First-principles data

Within PBEsol on r2SCAN geometries, one impact of a neutral 14 eV Ar atom on (0001)-oriented graphite (snapshot at maximum force on the projectile, 60° off normal, 0 K slab, initial line of flight 1.42 and 1.17 Å from two outermost-layer C atoms) (remark: not checked against measurements; one trajectory, not a mean) is found to have a potential energy with respect to the substrate at rest and the projectile at infinite separation of 2.73 eV.

One NO molecule in amorphous silicon nitride with 20 at.% incorporated H (SiN:H, simulated as Si44N62H26) was studied in rev-vdW-DF2 on r2SCAN+rVV10 geometries (remark: not checked against measurements; the glass is a bond-switching model; the search can miss sites where the gas takes an electron or reacts; for the intact gas, which may also react with the glass; in some cells the gas is partly an ion, which semilocal DFT favours, or the gas reacts beyond the saddle, or some of the gas's spin passes to the glass), where its median permeation barrier over 5 cells (highest point on the lowest-barrier path through the glass, relative to the free gas) equals 1.79 eV.

Within LAK on r2SCAN geometries, Al-doped SiGe (F-43m, 2.2×10²⁰ cm⁻³, 0.926% of Ge sites substituted) (ordered alloy, periodic dopants in charge state q = 0, undoped lattice parameters from r2SCAN, w/o SOC) (remark: not checked against measurements) is found to have a hole–dopant scattering potential (rms matrix element × cell volume) for states 0.38 Å⁻¹ apart and 0.14 eV from the band edge of 92 eV Å³.

Within r2SCAN-D4//PBE0-D3(BJ), the gas-phase reaction ZnCl(NHEt) → ZnHCl + HN=CHMe (remark: not checked against measurements) is found to have a ΔH‡_298K for a single step of 158.3 kJ mol⁻¹.

Si randomly substituted for V in VSi2 (space group #180) (37% of V sites, equivalent to 12.2 per 100 total lattice sites) was studied in r2SCAN on PBEsol geometries (remark: the lattice partly rebuilt itself on relaxing; not fully relaxed), where its approximate percentage of the projected density of states at EF on V atoms equals 73 % and its approximate percentage of the projected density of states at EF on Si atoms equals 27 %.

A pair made of Ta at the Hf position and N at the O position (Ta_{Hf}–N_{O}) in ZrHfO4 (space group #7) (polar orthorhombic phase, alternating Hf and Zr (001) planes, 0 charge state, 4-fold coordinated O site, C1 symmetry) was studied in r2SCAN meta-GGA, where its length of the defect's N-Ta bond equals 1.978 Å and its total spin magnetic moment equals 0 μ_B.

Within HSE06//r2SCAN+rVV10, restructured a-Al2O3 with OH groups after adsorption of 7.2 HCl molecules per nm² (simulation cell with a 1.11 nm² cross-section parallel to the surface) (remark: a rebuilt layer, which a real surface needn't reach; one patch of a glass that a learned potential made) is found to have a shift of the vacuum level from the unmodified surface, relative to the potential deep in the slab of 1.85 eV.

H⁺ elimination from IrH2⁺ in vacuum to yield IrH was studied in ωB97M-V//ωB97X-D3(BJ) (remark: not checked against measurements), where its dissociation energy at 0 K equals 7.73 eV.

Ru at the Hf position (Ru_{Hf}) in 1T-HfS2 was studied in HSE06 hybrid DFT (remark: less sure for a partly filled d or f shell), where its charge-state transition level (1-/0) referenced to the VBM equals 0.59 eV, its charge-state transition level (1-/0) under the CBM equals 1.24 eV, its charge-state transition level (2-/1-) referenced to the VBM equals 1.29 eV and its charge-state transition level (2-/1-) under the CBM equals 0.54 eV.

An O atom (bonded to 2 In and 1 Ga; 2.93 Å from the defect) at an O vacancy holding one H (charge -1; as H on metal; the missing O was bonded to 1 In and 2 Ga; nearest metals Ga at 1.9 Å, Ga at 2.0 Å, In at 2.2 Å, In at 3.1 Å and Ga at 3.2 Å) in amorphous In-Ga mixed oxide with a molar In-to-Ga ratio of 1:1 was studied in HSE06 on r2SCAN geometries (remark: such values missed their lab check; a learned potential made the glass; it may ionize in a larger cell; metals trap two of the electrons, and in HSE06 such forms are almost never as stable as charge +1; the sign means little, as η is near 1), where its ¹⁷O quadrupole coupling C_Q (eQV_zz/h) equals 6.05 MHz.

The ligand transfer F* + SiCl2(CH3)2 → Cl* + SiFCl(CH3)2, which hands Cl to a top Zr atom (originally bonded to 5 F and 3 O) on fluorinated (-111) facet of m-ZrO2 carrying 18.0 F per square nanometre (simulation cell with a 1.33 nm² cross-section parallel to the surface) was studied in ωB97M-V//r2SCAN+rVV10 (remark: r2SCAN+rVV10 missed its lab check on barriers; the product has a lower form; the starting site has a lower form; the surface is metastable, as it has a lower form), where its Ea,overall (largest rise from any state to a later one, incl. desorption) equals 1.33 eV.

Within ωB97M-V//ωB97X-D3(BJ), gas-phase HOCO⁺ formation via e⁻ + CF3COOH → CF3 + HOCO⁺ + 2e⁻ (parent molecule: trifluoroacetic acid) is found to have a thermodynamic threshold energy at 0 K of 11.89 eV.

the isolated neutral Sc–Sr diatomic system (most stable electronic state found, E = 0 for the dissociated atoms) was studied in scalar-relativistic PBE0 (remark: not checked against measurements), where its interaction energy ΔE_int at 0.6 Å equals 815.8 eV, its interaction energy ΔE_int at 0.7 Å equals 506.5 eV, its interaction energy ΔE_int at 0.8 Å equals 322.1 eV, its interaction energy ΔE_int at 0.9 Å equals 206.3 eV, its interaction energy ΔE_int at 1 Å equals 135.4 eV and its interaction energy ΔE_int at 1.1 Å equals 90.90 eV.

the reaction AlH(CH3)2* → AlH(CH3)* + CH3* on Al/Ni-terminated NiAl(110) precovered with 8.5 CO per nm² (0.94 nm² cell) was studied in rev-vdW-DF2 (remark: this method missed its lab check on clean surfaces' barriers), where its Ea from the adsorbed reactant equals 0.54 eV.

Within rev-vdW-DF2//r2SCAN+rVV10, gaseous In(C2H5)3 (remark: only r2SCAN+rVV10 has a lab check's verdict) is found to have a dimerization energy per dimer, negative if bound of -0.40 eV.

Within r2SCAN+rVV10, w-GaN:Sc with Sc at 37.5% of cation sites (unstressed single-domain crystal, disorder represented by a single Ga30Sc18N48 quasirandom cell) is found to have a frozen-ion piezoelectric stress coefficient e33 of -0.88 C/m2, an internal-relaxation part of the piezoelectric stress coefficient e33 of 2.72 C/m2 and a clamped-ion elastic modulus C33 of 347 GPa.